Calculated properties

GGA-PBEsol run on SrPdZnAl2 (I4mm) finished: formation energy from the elements = -0.50 eV per atom
GGA-PBEsol run on Sc4Pt3 (R-3m) finished: lowest q = 0 optical phonon frequency ν_opt (minus sign if imaginary) = 71.95 cm^-1, 300 K lattice-scattering resistivity in the basal plane = 35.42 μΩ·cm, e-ph resistivity at 300 K (I ∥ c) = 38.78 μΩ·cm, electron-phonon coupling constant λ = 0.346, electron mean free path (EMFP) at 300 K = 6.021 nm